We ran r²SCAN on Ca$_{3}$La in #129 and found that its Fermi-level density of states is 1.06 per eV per atom.
When SrAl$_{2}$Si$_{2}$ in #194 is calculated with r²SCAN, the Fermi-level density of states is 0.11 per eV per atom.
We ran r²SCAN on MnNi$_{2}$Pt$_{6}$ in #12 and found that its Fermi-level density of states is 0.66 per eV per atom.
We ran r2SCAN+rVV10 on KNaAsSe$_{3}$ in #63 and found that its Fermi-level density of states is 0.073 per eV per atom.